Calculated properties

r2SCAN run on La6Al2N [Fm-3m] finished: interstitial electron count per f.u. = 0.14